First-principles data

r2SCAN gives Ti3RuCoCu (I4/mmm) (I4/mmm order with 80% unlike pairs) a magnetic moment of 0.09 μB/atom.